Within DFT (r2SCAN), orthorhombic AgCu5La (Pnma, orthorhombic) is found to have a maximum ρλ over the transport axes of 23.2 ×10⁻¹⁶ Ω m².
trigonal AmFe2O9Ra3 (P-3m1, trigonal) was studied in r2SCAN+U, where its V/N equals 14.4 A^3/atom.
trigonal C2Sb2Ti3V (P3m1, trigonal) was studied in DFT (r2SCAN), where its interband contribution to ε2 at 0.5 eV equals 58, its interband contribution to ε2 at 0.75 eV equals 41, its interband contribution to ε2 at 1 eV equals 41, its interband contribution to ε2 at 1.25 eV equals 35, its interband contribution to ε2 at 1.5 eV equals 24 and its interband contribution to ε2 at 2 eV equals 17.
Within r2SCAN+rVV10 shifted to the HSE06 gap, CsIBr4 (C2/c) is found to have a static refractive index n(0) of 2.25, an electronic dielectric constant of 5.05, an optical constant n at 589 nm of 2.48, a long-wavelength Δn of 0.427, a 589 nm birefringence of 0.564 and an Abbe's number of 6.2.